Compound & System & Theory & Remark & Atoms-in-molecules (AIM) charge on Zr in the ground state [e] & Zr Bader charge (core-hole state, incl. hole charge) [e] \\
\hline
hydroxylated m-ZrO2(-111) slab with 4.5 bridge-bonded OH per nm² of surface & surface Zr atom (bonded to 7 O, and to F of the adsorbate; 1.6 Å below the adsorbate-free surface's top heavy atom) beside intact adsorbed WF6, coverage 0.75 per nm² & r²SCAN on r²SCAN+rVV10 geometries & a bond of the surface opens & 2.67 & 2.73 \\